## Nb5Cu (space group Cmmm)
HISS results
volume: 16.9 Å³ per atom